DFT results

LaIrPtSi2 (I-4m2) was studied in r2SCAN+rVV10, where its cell volume per atom equals 17.5 Å3/atom.

Within r²SCAN, ZrRhBi (F-43m) (remark: without LO-TO splitting) is found to have a top zone-centre optical mode of 192 cm^-1.